r2SCAN shifted to the HSE06 gap gives Rb2CdP2O7 (P2_1/c, No. 14) a RI (long-wavelength limit) of 1.55, an optical dielectric constant of 2.40, a refractive index at a wavelength of 589 nm of 1.56, a birefringence Δn at long wavelengths of 0.010, a Δn at 589 nm of 0.011 and an Abbe's number of 67.
r2SCAN shifted to the HSE06 gap gives the rubidium iridium hydride Rb3IrH6 (Fm-3m, No. 225) a RI (long-wavelength limit) of 1.81, an optical dielectric constant of 3.27, a refractive index at a wavelength of 589 nm of 1.85, an Abbe's number of 29, a direct optical absorption onset E_onset at 1 μm⁻¹ of 5.18 eV and a calculated excess of the optical onset over the energy gap of 0.67 eV.